Simulation summary

A15 PdV$_3$ by DFT-LDA => near-Fermi-level density of states (DOS, window half-width ≈ 0.4 eV) 1.391 states/eV per atom
orthorhombic magnesium cadmium mercury sulfide (MgCdHgS$_3$) in Imm2, (010) surface plane, 4.1 Å film by MS-PBEl => electron affinity (EA) 3.6 eV
hexagonal Sr$_2$Zn$_6$Ga$_3$ intermetallic in P$\bar{6}$2m, (10$\bar{1}$0) surface plane, 13.3 Å film by BEEF-vdW => WF 3.4 eV
MnCo2Ge in Fm-3m, Ni substituting for Mn, 1 in 8 by PET-OMat-S (machine-learned potential) => substitution energy E$_{sub}$ 0.8 eV
orthorhombic scandium ruthenium germanide (Sc$_6$Ru$_5$Ge) in Immm, (001) surface plane, 20.2 Å film by optPBE-vdW (remark: doubtful: it includes the strain energy of another functional's geometry) => surface energy 2.1 J m⁻²
Rb2NaLaF6 in I4/m, (1 0 0) surface, 12.7 Å thick film by HISS => theoretical minimum direct band gap 7.556 eV
orthorhombic hafnium titanium telluride (HfTiTe$_4$) in Imma by r2SCAN meta-GGA => near-Fermi-level density of states (DOS, window half-width ≈ 0.4 eV) 0.349 states/eV per atom
cubic neptunium monosulfide in Fm$\bar{3}$m, (001) surface plane, 8.1 Å film by PBEsol+SOC => total magnetic moment per atom 1.7 μ_B/atom
monoclinic As$_4$Ga$_8$PSb$_3$ in Cm, neutral Sb-on-Ga antisite defect (site 5 of 8), 32-atom cell by r2SCAN meta-GGA => average outward movement of the atoms coordinating the defect site 0.213 Å, maximum atomic displacement in the host lattice 0.560 Å
orthorhombic MnVCo$_4$Sn$_6$ intermetallic in Immm by rMS-RPBEl => total magnetic moment per atom 0.6 μ_B/atom
rhombohedral silver manganese selenide (AgMnSe$_2$) in R3m, (11$\bar{2}$0) surface plane, 3.7 Å film by DFT (PBEsol) (remark: not the ground state) => surface energy 0.3 J m⁻²
tetragonal HfO$_8$Si$_2$Zr in I$\bar{4}$m2 by r2SCAN meta-GGA => optical absorption threshold at 10 per micron 5.771 eV, 589 nm reflectivity 10.46 %, refractive index at a wavelength of 589 nm 1.956, extinction coefficient k at 589 nm 0.000, refractive index at a wavelength of 193 nm 2.532, extinction coefficient k at 193 nm 0.555
tetragonal Ag$_5$Cu$_3$ intermetallic in P4/mmm, Li at the Ag position (site 2 of 3), 1 in 20 by SevenNet-l3i5 (machine-learned potential) => substitution energy E$_{sub}$ -0.5 eV
ZrCrGe in P31m, neutral Zr vacancy, 27-atom cell by HSE06 hybrid DFT => near-Fermi-level density of states (DOS, window half-width ≈ 0.4 eV) 0.438 states/eV per atom, degree of spin polarisation around E$_F$ -28.46 %, net magnetic moment of the simulation cell (spin only) 24.33 Bohr magnetons, maximum local spin moment 3.395 Bohr magnetons
rhombohedral Rh$_2$Co$_3$ intermetallic in R$\bar{3}$m, (10$\bar{1}$1) surface plane, 8.9 Å film by MS-PBEl (remark: doubtful: it includes the strain energy of another functional's geometry) => surface energy 2.4 J m⁻²
tetragonal CuSn$_4$ intermetallic in P4/nbm by optB86b-vdW => near-Fermi-level density of states (DOS, window half-width ≈ 0.2 eV) 0.441 states/eV per atom
hexagonal CrRh$_3$ intermetallic in P$\bar{6}$m2, (11$\bar{2}$0) surface plane, 6.6 Å film by r²SCAN+rVV10 (remark: doubtful: it includes the strain energy of another functional's geometry) => surface energy 2.9 J m⁻²
Ba3SiO5 in I4/mcm, Lu substituting for Ba (8-fold site), 1 in 12 by r²SCAN+D3(BJ) (remark: doubtful: it includes the strain energy of another functional's geometry) => substitution energy E$_{sub}$ 1.5 eV
tetragonal Ag$_2$Zn$_2$Sn intermetallic in P4/mbm by r2SCAN meta-GGA => V/N 18 Å^3/atom
trigonal niobium tungsten aluminum carbide (Nb$_3$WAl$_2$C$_2$) in P3m1, neutral Al-site vacancy (next to 6 Al and 6 Nb), 32-atom cell by HSE06 hybrid DFT => near-Fermi-level density of states (DOS, window half-width ≈ 0.4 eV) 0.357 states/eV per atom
rhombohedral Cd$_5$SSe$_3$Te in R3m, (11$\bar{2}$0) surface plane, 6.5 Å film by HSE06 hybrid DFT => ionization energy 6.1 eV
orthorhombic titanium palladium indium antimonide (Ti$_2$Pd$_2$InSb) in Fdd2 by r2SCAN meta-GGA => unit-cell edge length a 8.720 Å, b 8.720 Å, c-axis length 12.38 Å
triclinic Pt$_2$Au$_{13}$ intermetallic in P$\bar{1}$, neutral Pt self-interstitial, 30-atom cell, Pt-rich by HSE06 hybrid DFT (remark: doubtful: it includes the strain energy of another functional's geometry) => defect formation energy 4.0 eV
monoclinic Bi$_2$I$_2$STe in Pm, free-standing 2D crystal, 3 layers by r²SCAN+D3(BJ) (remark: doubtful) => ionization energy 6.4 eV